Simulation summary

Calculations on Cu2ThO4 [P42/nnm] with r2SCAN+U yield a net spin moment of 0.00 μB/atom.
With r2SCAN, we obtain for the zirconium niobium germanide Zr$_{3}$Nb$_{2}$Ge$_{3}$ [P4bm] a net spin moment of 0.00 μB/atom.
Calculations on the calcium lanthanum samarium oxide Ca$_{12}$La$_{3}$SmO$_{14}$ [P4mm] with r2SCAN (remark: 4f moments left out) yield a net spin moment of 0.04 μB/atom.
With r2SCAN+rVV10, we obtain for AgNiPS$_{4}$ [Pna2$_{1}$] a net spin moment of 0.00 μB/atom.
With r2SCAN, we obtain for the nickel aluminum oxide Ni$_{2}$AlO$_{4}$ [Fd$\bar{3}$m] (remark: the magnetic order is undecided) a net spin moment of 0.43 μB/atom.
Calculations on the nickel palladium arsenide NiPdAs [P4/nmm] with r2SCAN yield a net spin moment of 0.00 μB/atom.
Calculations on Ag2PtZrO5 [P21/c] with r2SCAN yield a net spin moment of 0.00 μB/atom.
With r2SCAN, we obtain for BaCu$_{3}$PSe$_{5}$ [P$\bar{1}$] a net spin moment of 0.00 μB/atom.